La₂Ni₂O₅ (lanthanum nickel oxide) in C2/c by r2SCAN meta-GGA → magnetic moment per atom 0.22 μB/atom
Ag-Al compound AgAl in P4/mmm, (100) surface plane, 12.8 Å film by HISS → density of states within about 0.2 eV of the Fermi energy 0.296 states/eV per atom
TaVN (tantalum vanadium nitride) in P3m1, substitutional Bi on the Ta site (Bi_Ta), 1 in 9 by r2SCAN+SOC → density of states within about 0.4 eV of the Fermi energy 0.622 states/eV per atom
Ir-Rh-In compound IrRh₂In₄ in R-3m, (10-11) surface plane, 3.8 Å film by optB88-vdW (remark: doubtful: it includes the strain energy of another functional's geometry) → γ_surf 1.28 J/m^2
Y-Pt-Zn compound Y₆PtZn₅ in Cmmm by DFT (PBEsol) → K_0 74 GPa
Ga-Al compound GaAl₅ in P-6m2, (11-20) surface plane, 8.5 Å film by r2SCAN meta-GGA → electron work function 4.05 eV
LiLaGe₂ (lithium lanthanum germanide) in Pnma, neutral Li vacancy defect (VLi), 32-atom cell by r2SCAN meta-GGA → density of states within about 0.4 eV of the Fermi energy 0.248 states/eV per atom
Rb₂CaCdF₆ (rubidium calcium cadmium fluoride) in Fm-3m, substitutional In on the Cd site (InCd), 1 in 4 by DFT (PBEsol) (remark: doubtful: the moment doesn't fit the electron count, so bands are partly filled on this k-mesh) → calculated width of the largest electronic gap close to E_F 4.044 eV, calculated ε(lowest unoccupied) − ε(highest occupied) 0.000 eV
Sc2In2Al3N7 in R-3m by PBE0 → calculated width of the largest electronic gap close to E_F 3.311 eV, calculated ε(lowest unoccupied) − ε(highest occupied) 3.311 eV
KTlTe5 in Cm by DFT (PBEsol) → density of states within about 0.4 eV of the Fermi energy 0.206 states/eV per atom
Sb4Se3 in R-3m, neutral Sb interstitial, 28-atom cell, Sb-rich by BLYP+D3 (remark: doubtful: it includes the strain energy of another functional's geometry) → ΔE_f 3.49 eV
ZnCd₃Se₃Te in R3m, neutral antisite Se on the Te sublattice (SeTe), 32-atom cell, from the pure elements by r2SCAN meta-GGA → ΔE_f -0.50 eV
Mo2RhPt in P4/mmm, neutral Pt-on-Mo antisite, 32-atom cell by r2SCAN meta-GGA → average outward relaxation of the first-neighbor shell around the defect 0.022 Å, max. displacement of host atoms 0.043 Å
Sr-Au-Ga compound Sr₂Au₃Ga₆ in P-62m, (10-10) surface plane, 6.8 Å film by DFT (PBEsol) → density of states within about 0.2 eV of the Fermi energy 0.397 states/eV per atom
ScZrBi in P4/nmm, (100) surface, 10.6 Å film by SCAN+rVV10 (remark: doubtful: it includes the strain energy of another functional's geometry) → γ_surf 1.48 J/m^2
ordered AlP₀.₂₅Sb₀.₇₅ in R3m, neutral Sb vacancy defect (VSb) (site 3 of 3), 32-atom cell, from the pure elements by HSE06 hybrid DFT (remark: doubtful: it includes the strain energy of another functional's geometry) → ΔE_f 3.96 eV